Computed values

Formula, System, Method, Remark, Result
bare TiN(100), "inhibitor layer of chlorotrimethylsilane (bound by SiMe3Cl → SiC3H9* + Cl*), 1.78 nm² cell, 0.6 molecules per nm²", r2SCAN+rVV10, its electronic state is in doubt, E_vac − E_F 3.66 eV
the reaction CH3CH2OH* → CH3CH2O* + H* on Mo(110) precovered with 10.7 F per nm², 1.12 nm² cell, r2SCAN+rVV10//rev-vdW-DF2, "the same calculation in rev-vdW-DF2 missed its lab check on clean surfaces' barriers; the layer has a lower arrangement that the search missed; the barrier may be too high, as the path starts above the reactants' lowest state; any barrier to entering the layer is left out", E_TS − E(gas-phase reactant) -0.55 eV